substitutional C on an O site near the amorphous Al<sub>2</sub>O<sub>3</sub>/amorphous InGaZnO<sub>4</sub> interface (1.2 Å into the a-InGaZnO<sub>4</sub> from interface 1) was studied in HISS (remark: one site in one model; shallow levels aren't counted; includes a wider rearrangement of the stack; its depth differs with its charge), where its stable charge with the Fermi level at the VBM of amorphous InGaZnO4 equals 6 e and its stable charge with the Fermi level at the CBM of amorphous InGaZnO4 equals 4 e. the aqueous cleavage of the Cd-Te bond of Cd(OH)(H2O)2-TeH (a cluster model of CdTe) by acid hydrolysis with H3O⁺ (3 further explicit waters, etchant at 1 mol/L, hydrolysis) was studied in ωB97M-V/SMD//B3LYP-D4 (remark: this method missed its lab check; the metal has fewer neighbors than in many solids, so may react far more easily than its film; the metal may hold too few waters; ωB97M-V's barriers on metals are below measured ones), where its gas-phase electronic part of the Gibbs energy barrier at 25 °C equals 131.2 kJ/mol, its continuum solvation part of the Gibbs energy barrier at 25 °C equals -66.7 kJ/mol, its zero-point part of the Gibbs energy barrier at 25 °C equals -11.3 kJ/mol, its thermal enthalpy part of the Gibbs energy barrier at 25 °C equals 5.3 kJ/mol and its entropic (-TΔS) part of the Gibbs energy barrier at 25 °C equals -12.0 kJ/mol. Within r2SCAN on r2SCAN+rVV10 geometries, a surface O atom (bonded to H and 3 Hf; donating an H bond to O; 1.4 Å below the adsorbate-free surface's top heavy atom) beside reacted hexafluoroacetylacetone (enol) (split into C5HF6O2 (on Hf) and H (on O)) on hydroxylated (-111) facet of m-HfO<sub>2</sub> bearing 2.3 terminal and 2.3 bridging OH groups plus 2.3 adsorbed H<sub>2</sub>O per nm² (at a coverage of 0.76/nm²) (remark: other products may be lower) is found to have a Bader charge of O (ground state) of -1.38 e and a Bader charge of O (with the core hole, counting its charge) of -0.86 e. The etch step (*N)3Si(NH2) + HF(g) + HF(g) → (*N)3SiF + HF(g) + NH3(g) (HF replacing NH2, with a second HF as the proton's relay) on NH<sub>2</sub>/NH-terminated β-Si<sub>3</sub>N<sub>4</sub>(10-10) (4.5 NH<sub>2</sub>/nm², 4.5 NH/nm²) (1.32 nm² supercell) was studied in HSE06-D3(BJ)//r2SCAN+rVV10 (remark: not checked against measurements), where its reaction energy (from the separated reactants to the separated products) equals -1.01 eV, its reaction energy (from the separated reactants to the adsorbed products, before desorption) equals -1.79 eV and its desorption energy of both gaseous products equals 0.78 eV. An O atom (neighbours Zn at 1.95 Å (which has 4 O), In at 2.10 Å (6 O), In at 2.12 Å (6 O), Zn at 2.34 Å (5 O)) in amorphous In-Zn mixed oxide with a molar In-to-Zn ratio of 1:1 (defect-free quenched configuration #5, spectral broadening 1 eV, measured ZnO peak used as the energy calibration standard) was studied in r2SCAN with a full core hole (remark: such values missed their lab check; a learned potential made the glass), where its onset of the O K-edge absorption (where the cross-section reaches 0.25 Mb) equals 531.74 eV, its centroid of the O K-edge absorption (over 528 to 548 eV) equals 538.11 eV, its peak energy of the O K-edge absorption (1st of 4 peaks) equals 533.9 eV, its peak energy of the O K-edge absorption (2nd of 4 peaks) equals 538.1 eV, its peak energy of the O K-edge absorption (3rd of 4 peaks) equals 540.5 eV and its peak energy of the O K-edge absorption (4th of 4 peaks) equals 545.5 eV. CH3 adsorbed on Al/Rh-terminated RhAl(110) precovered with 3.0 CH2CHCH2 per nm² (1.01 nm² cell) was studied in optB88-vdW//rev-vdW-DF2 (remark: the same calculation in rev-vdW-DF2 missed its lab check on clean surfaces), where its adsorption energy (negative if bound) equals -1.84 eV and its change in adsorption energy from the clean surface (positive if weaker) equals -0.01 eV. Within rev-vdW-DF2, the reaction Cu(iPr-amd)* → Cu(CH3CH(CH2)NC(CH3)NCH(CH3)CH3)* + H* on Al-terminated θ-CuAl2(001) precovered with 16.4 H per nm² (1.83 nm² cell, iPr-amd: N,N'-diisopropylacetamidinate) (remark: this method missed its lab check on clean surfaces' barriers; the surface itself rearranges; the layer rearranges into a higher form than its reference, and a lower one may exist; may include a further rebuilding of the surface) is found to have an activation barrier from the adsorbed reactant of 1.90 eV and an energy of the transition state less that on the clean surface, both relative to the gas of 0.59 eV. Within optB88-vdW//rev-vdW-DF2, a PF<sub>3</sub> surface species on tetragonal MoSi<sub>2</sub>(110) with Mo and Si in the outermost layer (remark: the same calculation in rev-vdW-DF2 missed its lab check on binding energies) is found to have a harmonic free energy of adsorption at 10 Pa (200 °C) of -0.47 eV, a harmonic free energy of adsorption at 10 Pa (300 °C) of -0.22 eV and a harmonic free energy of adsorption at 10 Pa (400 °C) of 0.02 eV. Within DFT-HSE06, F on O's site next to Sc on Zr's site in monoclinic ZrO2 (P21/c) (charge +1, spin 1/2, on the O site with 3 Zr at a mean 2.09 Å, about C1 symmetry, nucleus: O with 3 Zr at 2.06 to 2.15 Å, 2.72 Å from the atom with the most spin) is found to have a net p spin on the atom (in its PAW sphere) of 0.034 electrons. hydrogen interstitial near the interface between orthorhombic HfO<sub>2</sub>(100) and amorphous SiO<sub>2</sub> (orthorhombic HfO<sub>2</sub>, 4.0 Å from interface 2, O CN = 1 at q = +1, Hf CN = 3 at q = -1) was studied in TASK (remark: one site in one model; a metastable level in HSE06; the H stays a proton, with its electrons on the stack's own atoms; the same calculation in HSE06 missed its lab check), where its transition level above valence band of orthorhombic HfO2 (+1/0) equals 4.94 eV and its transition level above valence band of orthorhombic HfO2 (0/-1) equals 2.18 eV. Within r2SCAN+rVV10 on r2SCAN geometries, an extra Ti atom in amorphous Si2N2O (charge +2, Fermi level at mid-gap, mean over cells' lowest sites) (remark: not checked against measurements; a learned potential made the glass; the guest binds to a flaw of the glass in some cells) is found to have a solution energy (against bulk Ti) of 0.11 eV and a solution energy (against a free Ti atom) of -4.77 eV. K migration by the vacancy mechanism in Zr (P63/mmc) (on Zr's site, paired with a vacancy of Zr) was studied in DFT-r2SCAN, where its magnetic moment of K (in the lowest state) equals 0 μB, its relaxation volume (in the lowest state) equals -0.4 Å³ and its shortest K-Zr distance (in the lowest state) equals 3.06 Å. Na migration by the vacancy mechanism in OsAl (Pm-3m) (on Os's site, paired with a vacancy of Os) was studied in DFT-r2SCAN (remark: not checked against measurements), where its solute-vacancy binding energy (positive if they attract) equals 0.46 eV. interstitial O near the interface of Al2O3 on Ge(001) (6.7 Å into the Ge from interface 2, the lower (001) face of Ge against Al2O3, bonded to 2 Ge at charge 0) was studied in DFT-r2SCAN (remark: one site in one model; shallow levels aren't counted), where its stable charge across the gap of Ge equals 0.00 e. Within ωB97M-V/SMD//B3LYP-D4, the aqueous cleavage of the Si-Si bond of Si(SiH3)F2-SiH3 (a cluster model of silicon) by F⁻ (6 further explicit waters, etchant at 1 mol/L, associative path) (remark: this method missed its lab check; the change with temperature is unreliable) is found to have a Gibbs energy barrier at 80 °C (largest rise from the reactants or any minimum reached first, even off the path) of 62.4 kJ/mol and a log10 of the Eyring rate per bond in s⁻¹ (80 °C, 1 mol/L of etchant) of 3.6. An O atom (bonded to 3 Ga; 3.63 Å from the defect) at interstitial H (charge +1; as a hydroxyl; nearest metals Ga at 2.4 Å, Ga at 2.4 Å, Ga at 2.6 Å, Ga at 2.7 Å and Ga at 3.4 Å) in amorphous Ga<sub>2</sub>O<sub>3</sub> was studied in DFT-r2SCAN (remark: such values missed their lab check; a learned potential made the glass), where its quadrupole coupling C_Q of ¹⁷O equals 7.09 MHz and its field-gradient asymmetry η equals 0.16. Within ωB97M-V/C-PCM//B3LYP-D4, the aqueous cleavage of the Si-N bond of Si(NHSiH3)2(NH2)-NH2 (a cluster model of silicon nitride) by HF with HCl (3 further explicit waters, etchant at 1 mol/L, its parts already together, associative path) (remark: this method missed its lab check) is found to have a Gibbs energy of the reactant complex relative to the separated reactants (25 °C) of -29.3 kJ/mol, a Gibbs energy of the first transition state relative to the separated reactants (Si-F forms, 25 °C) of -10.4 kJ/mol, a Gibbs energy of the intermediate relative to the separated reactants (adduct, 25 °C) of -121.2 kJ/mol, a Gibbs energy of the second transition state relative to the separated reactants (Si-N breaks, 25 °C) of -66.3 kJ/mol and a Gibbs energy of the product complex relative to the separated reactants (25 °C) of -163.6 kJ/mol. Within DFT-r2SCAN, the O atom (of those within 4 Å) whose 1s level changes most at an O vacancy holding two H (charge 0) in amorphous In-Zn mixed oxide with a molar In-to-Zn ratio of 1:2 (remark: such values missed their lab check; a learned potential made the glass; some sites include a lasting rearrangement of the glass) is found to have a size of the quadrupole coupling C_Q of ¹⁷O (mean over 8 sites) of 3.62 MHz, a size of the quadrupole coupling C_Q of ¹⁷O (lowest of 8 sites) of 1.64 MHz, a size of the quadrupole coupling C_Q of ¹⁷O (highest of 8 sites) of 5.68 MHz, a scatter (1σ) of the size of the quadrupole coupling C_Q of ¹⁷O (over 8 sites) of 1.26 MHz, a size of the quadrupole coupling C_Q of ¹⁷O (mean over the 3 sites where it's bonded to 2 In and 1 Zn) of 4.28 MHz and a size of the quadrupole coupling C_Q of ¹⁷O (mean over the 3 sites where it's bonded to 2 In and 2 Zn) of 2.81 MHz. Si<sub>Ge</sub> in alpha-quartz GeO<sub>2</sub> (charge state 0, C2 symmetry) was studied in HSE06 at r2SCAN's lattice, where its mean distance from Si to 4 O neighbours (for the defect's Si) equals 1.622 Å. a bilayer of GaSe-type Ga2SSe (Se-Ga-Ga-S from the bottom) on ZrS2 in AbC AccA stacking (sites lettered from the bottom, anions in capitals, strained to a common lattice) was studied in r2SCAN+rVV10 (remark: not checked against measurements), where its interlayer spacing between the facing atomic planes equals 3.144 Å, its electrostatic potential step (vacuum above minus below) equals -141.8 mV, its interlayer shear mode of rigid layers equals 17.0 cm-1, its interlayer breathing mode of rigid layers equals 34.1 cm-1 and its electron transfer from the lower layer to the upper equals -2.26 ×10¹² cm⁻². A C atom (in a molecule with no bond to the surface; bonded to 2 N) of intact adsorbed 1,3-dimethylimidazol-2-ylidene on hydroxylated α-Al2O3(0001), with 15.3 bridging OH per nm² (coverage 0.73 per nm²) was studied in r2SCAN ΔSCF on r2SCAN+rVV10 geometries (remark: not checked against measurements), where its core-level C 1s binding-energy shift (relative to C bonded to 2 N in gaseous IMe) equals -0.23 eV, its initial-state part of the C 1s shift (relative to C bonded to 2 N in gaseous IMe) equals 0.63 eV and its final-state (screening) part of the C 1s shift (relative to C bonded to 2 N in gaseous IMe) equals -0.86 eV. Within ωB97M-V/SMD//B3LYP-D4, the third transition state in the aqueous cleavage of the Si-Ge bond of Si(OH)2-Ge on an edge of a ten-atom cage cut from silicon and capped with H, as on a (100) face, with Si elsewhere (a cluster model of SiGe) by OH⁻ (3 further explicit waters, etchant at 1 mol/L, associative path; at this point: H transfer) is found to have an intrinsic atomic orbital charge on the central Si of 1.57 e and an intrinsic atomic orbital charge on the leaving Ge of -0.27 e. Zn/Ge co-substituted wurtzite GaN with cation-site fractions of 8.33% Zn and 8.33% Ge (no applied stress, one quasirandom Ga<sub>40</sub>Zn<sub>4</sub>Ge<sub>4</sub>N<sub>48</sub> supercell, single-domain homogeneous reversal by way of the h-BN-type structure) was studied in DFT (LDA) (remark: the same calculation in r2SCAN+rVV10 missed its lab check; real films switch at far lower fields), where its intrinsic coercive field from the path's steepest slope (forward) equals 39.3 MV/cm and its intrinsic coercive field from the path's steepest slope (backward) equals 39.6 MV/cm. The reaction Si-O + H2 → Si-H + H-O of one molecule with one Si-O bond in a-Al<sub>2</sub>SiO<sub>5</sub> (single site chosen for a low-energy product: bond length 1.61 Å, Si under attack bound to 4 O, departing O bound to 1 Si and 1 Al with a bond angle of 113°) was studied in transition-state theory on r2SCAN+rVV10 (remark: not checked against measurements; a learned potential made the glass; other bonds change too; the search is unsure in glasses with a metal; the highest of 2 saddles; no tunnelling or back reaction), where its log10 of the rate constant in s⁻¹ (once the molecule is beside the bond, 400 °C) equals -1.6, its log10 of the rate per bond in s⁻¹ (in equilibrium with the gas at 1 bar, 400 °C) equals -6.0, its log10 of the rate constant in s⁻¹ (once the molecule is beside the bond, 900 °C) equals 4.0 and its log10 of the rate per bond in s⁻¹ (in equilibrium with the gas at 1 bar, 900 °C) equals -0.6.